Calculated properties

With transition-state theory on optB88-vdW//r2SCAN+rVV10, we obtain for bis(cyclopentadienyl)dimethylhafnium adsorbed on a full inhibitor layer of butanethiol (bound by BuSH → C4H9S* + ½ H2; 6.1 per nm²) on Cu(111) (clean surface) (1.48 nm² cell) (remark: not checked against measurements; with estimated vibrations) a log10 of the rate constant of molecular desorption in s⁻¹ (150 °C) of 11.6 and a log10 of the rate constant of molecular desorption in s⁻¹ (250 °C) of 12.8.